Simulation summary

InGeS3 (space group C2/m)
functional: HSE06+D3(BJ)
calculated band gap Eg: 1.5 eV

zincblende MgTe
functional: AFQMC
energy of cohesion: 3.052 eV/atom
experiment: MgTe (phase not stated): cohesive energy = 571 kJ/mol (heats of formation)

TiPd2 (space group I4/mmm)
functional: WC
average volume per atom: 15 Å³/atom

Mn8B3C (space group P422)
functional: DFT (r2SCAN)
density of electronic states g(E) within roughly 0.4 eV on either side of the Fermi level: 1.009 states/eV per atom

IrAlCu2 (space group P4mm)
functional: PET-OMat-S (machine-learned potential)
elastic constant C44: 98.08 GPa
VRH Poisson's ratio: 0.322

Ni2AgCuIn2 (space group P3m1), -2% biaxial strain in the (11-20) plane
functional: DFT (LDA)
average volume per atom: 14 Å³/atom

Mg3ZnGe2O8 (space group R-3m)
functional: SevenNet-l3i5 (machine-learned potential)
average volume per atom: 10 Å³/atom

YZr3N4 (space group Cmmm)
functional: hybrid DFT (HSE06)
density of electronic states g(E) within roughly 0.2 eV on either side of the Fermi level: 0.250 states/eV per atom